r²SCAN+rVV10 gives SiH(NMe2)3 adsorbed on AlN(0001), with NH2 on three in four of the top Al atoms and NH3 on the rest (adsorbed as the whole molecule, 1.00 per square nanometre) (remark: the slab has an unscreened polarization field) a net Bader charge on the adsorbate of 0.00 e and a vacuum level shift on adsorption of -0.29 eV.

r²SCAN+rVV10 gives CF4 on partially silylated alpha-cristobalite SiO2(101) with 2.4 OSiMe3 and 2.4 OH per nm² (adsorbed as the whole molecule, 0.61 per square nanometre) (remark: one of several forms of this termination) a net Bader charge on the adsorbate of -0.03 e and a vacuum level shift on adsorption of 0.05 eV.

r²SCAN+rVV10 predicts that Co(MeCp)2 adsorbed on bare Cu(111) (adsorbed as the whole molecule, 1.14 per square nanometre) has a net Bader charge on the adsorbate of 0.45 e, a work function change on adsorption of -2.55 eV and a magnitude of the adsorbate's Hirshfeld spin moment of 0.33 μB.

r²SCAN+rVV10 gives Al(NMe2)3 adsorbed on hydroxylated monoclinic ZrO2(-111), with 4.5 bridging OH per nm² (adsorbed as the whole molecule, 0.75 per square nanometre) (remark: a bond of the surface opens) a net Bader charge on the adsorbate of 0.21 e and a vacuum level shift on adsorption of 0.19 eV.

rev-vdW-DF2 gives Cp adsorbed on Al/Ni-terminated NiAl(110) precovered with 12.2 Al per nm² (surface cell area 1.64 nm²) a net Bader charge on the adsorbate of -1.95 e, a work function change on adsorption of -0.33 eV and a highest harmonic wavenumber of the adsorbate of 3081 cm-1.

r²SCAN+rVV10 predicts that Ti(NMe2)4 adsorbed on bare W(110) (coverage 0.88 per nm², intact) (remark: at best metastable, as a reacted form is lower in r2SCAN+rVV10) has a net Bader charge on the adsorbate of -0.54 e and a work function change on adsorption of -1.79 eV.

r²SCAN+rVV10 gives Zr(NMe2)4 adsorbed on hydroxylated bixbyite Y2O3(111), with 3.1 bridging OH per nm² (adsorbed as the whole molecule, 0.52 per square nanometre) a net Bader charge on the adsorbate of -0.13 e and a vacuum level shift on adsorption of 0.43 eV.

rev-vdW-DF2 gives SiHCl adsorbed on the Mo (110) facet a net Bader charge on the adsorbate of -0.49 e, a work function change on adsorption (one adsorbate per 1.12 nm²) of 0.23 eV and a highest harmonic wavenumber of the adsorbate of 1532 cm-1.

rev-vdW-DF2 gives CCHCCHCH(C)O adsorbed on the Ru (10-15) facet a net Bader charge on the adsorbate of -1.85 e, a work function change on adsorption (one adsorbate per 1.35 nm²) of -0.14 eV and a highest harmonic wavenumber of the adsorbate of 2985 cm-1.

r²SCAN+rVV10 gives N2H4 adsorbed on H-terminated Ge(100)-(2×1) with one H per dimer atom (adsorbed as the whole molecule, 0.78 per square nanometre) a net Bader charge on the adsorbate of -0.01 e and a vacuum level shift on adsorption of -0.13 eV.

rev-vdW-DF2 predicts that CH3CCHCCH adsorbed on Ni/Si-terminated NiSi(111) has a net Bader charge on the adsorbate of -2.53 e, a work function change on adsorption (one adsorbate per 1.16 nm²) of -0.61 eV and a highest harmonic wavenumber of the adsorbate of 2989 cm-1.

r²SCAN+rVV10 predicts that AlEt3 adsorbed on β-Si3N4(0001) with 6.0 F and 6.0 NH per nm² (adsorbed as the whole molecule, 0.67 per square nanometre) (remark: at best metastable, as a reacted form is lower in r2SCAN+rVV10) has a net Bader charge on the adsorbate of 0.06 e and a vacuum level shift on adsorption of 0.28 eV.

r²SCAN+rVV10 predicts that adsorbed MoF6 on rutile TiO2(110) after chlorination to 2.6 terminal plus 2.6 bridging Cl per nm² (adsorbed as the whole molecule, 0.87 per square nanometre) has a net Bader charge on the adsorbate of -0.08 e and a vacuum level shift on adsorption of -0.47 eV.

r²SCAN+rVV10 predicts that the Si2H6/α-Al2O3(0001) adsorption system, fluorinated surface with 15.3 bridging fluorine atoms/nm² (adsorbed as the whole molecule, 0.73 per square nanometre) (remark: some Bader basins are ill defined) has a net Bader charge on the adsorbate of 0.02 e.

r²SCAN+rVV10 gives AlCl3 adsorbed on the bare (111) facet of Ni (adsorbed as the whole molecule, 1.20 per square nanometre) (remark: at best metastable, as a reacted form is lower in r2SCAN+rVV10) a net Bader charge on the adsorbate of 0.08 e, a work function change on adsorption of 0.56 eV and a magnitude of the adsorbate's Hirshfeld spin moment of 0.02 μB.

r²SCAN+rVV10 predicts that thiophene adsorbed on hydroxylated monoclinic HfO2(-111), with 2.3 terminal OH and 2.3 bridging OH per nm² (adsorbed as the whole molecule, 0.76 per square nanometre) has a net Bader charge on the adsorbate of 0.06 e and a vacuum level shift on adsorption of -0.25 eV.

rev-vdW-DF2 gives atomic F on the Si-terminated C54-TiSi2(111) surface precovered with 8.8 Si atoms/nm² (surface cell area 1.36 nm²) a net Bader charge on the adsorbate of -0.86 e, a work function change on adsorption of 0.13 eV and a highest harmonic wavenumber of the adsorbate of 619 cm-1.

r²SCAN+rVV10 predicts that SO2 adsorbed on the bare (111) facet of Ir (adsorbed as the whole molecule, 0.98 per square nanometre) has a net Bader charge on the adsorbate of -0.44 e and a work function change on adsorption of 0.52 eV.

rev-vdW-DF2 gives SiF2I adsorbed on the Co/Si-terminated CoSi(100) surface a net Bader charge on the adsorbate of -0.11 e, a work function change on adsorption (one adsorbate per 1.17 nm²) of 0.52 eV and a highest harmonic wavenumber of the adsorbate of 838 cm-1.

rev-vdW-DF2 gives CH3NH* on the Ni-terminated δ-Ni2Si(100) surface (axes b < a < c) a net Bader charge on the adsorbate of -0.61 e, a work function change on adsorption (one adsorbate per 1.05 nm²) of -0.53 eV and a highest harmonic wavenumber of the adsorbate of 3363 cm-1.

r²SCAN+rVV10 gives HexSH adsorbed on bare α-MoO3(010) (adsorbed as the whole molecule, 0.77 per square nanometre) (remark: the gap nearly closes, so it's sensitive to the cell and method) a net Bader charge on the adsorbate of 0.13 e and a vacuum level shift on adsorption of -0.43 eV.

r²SCAN+rVV10 predicts that PCl3 adsorbed on bare Si(100), with buckled dimers (p(2×2)) (coverage 0.85 per nm², intact) (remark: at best metastable, as a reacted form is lower in r2SCAN+rVV10) has a net Bader charge on the adsorbate of -0.19 e and a vacuum level shift on adsorption of -0.54 eV.

rev-vdW-DF2 predicts that CH2CHCHC on Si-terminated Mo3Si(110) has a net Bader charge on the adsorbate of -1.74 e, a work function change on adsorption (one adsorbate per 1.35 nm²) of -0.27 eV and a highest harmonic wavenumber of the adsorbate of 3058 cm-1.

r²SCAN+rVV10 gives BMe3 adsorbed on bare Co(0001) (coverage 1.19 per nm², intact) a net Bader charge on the adsorbate of -0.41 e, a work function change on adsorption of -0.95 eV and a magnitude of the adsorbate's Hirshfeld spin moment of 0.15 μB.